First-principles data

Pb at the In position in pyrochlore In₂Ge₂O₇ (on 1 of 8 sublattice sites) was studied in DFT (PBE), where its substitution energy equals 2.04 eV.
A 2D sheet of 1T-CrTe₂ [P3̄m1] (1 layer thick) was studied in r2SCAN+rVV10, where its magnetic moment equals 0.84 μB/atom.
Within DFT-LDA, the (100) Ge₃Si₂C surface [Imm2] (5.5-Å-thick slab) is found to have a surface energy of 1.33 J/m2.
N at the O position (site 6 of 7) in ordered W₀.₇₅Mo₀.₂₅O₃ [Cm] (N doping level: 8.33%) was studied in r2SCAN meta-GGA, where its lattice constant c equals 3.897 Å.
Within r2SCAN meta-GGA, As substituting for P (next to 2 Mo and 4 Ta) in Ta2WMoP4 [Cm] (8.33% As) is found to have a lattice constant a of 8.669 Å, a lattice constant b of 3.284 Å, a lattice constant c of 8.647 Å, a mean distance from the doped site to its 6 nearest neighbours of 2.552 Å and a change in volume per atom of 0.881 %.
the (110) HP3-SiS₂ surface (11.4-Å-thick slab) was studied in MS2, where its electron affinity equals 4.18 eV.
PbSiC2 [P3m1] was studied in DFT-LDA, where its computed smallest direct gap equals 0.714 eV.
Within DFT (PBE), a (110) surface slab of intermetallic MgRh (thickness of about 11 Å, with substitution of the outermost Rh by Au) is found to have a work function of 4.17 eV.